[r2SCAN+D3(BJ)] rhombohedral CNb₂S₂ (R-3m): N(E) within ~0.2 eV of EF = 0.309 states/eV per atom
[PET-MAD-S 1.6 (machine-learned potential)] monoclinic S₄Sc₄Se (C2/m): minimum optical phonon frequency ω_min at the Γ point (imaginary modes negative) = 111.3 cm⁻¹
[DFT-PBEsol] rhombohedral Ge₄NiPd₂ (R-3m): N(E) within ~0.2 eV of EF = 0.392 states/eV per atom
[DFT-HSE06] chalcopyrite As₂CdSi (I-42d), +1% uniaxial strain along [001]: mean transverse strain ε_trans = -0.344 %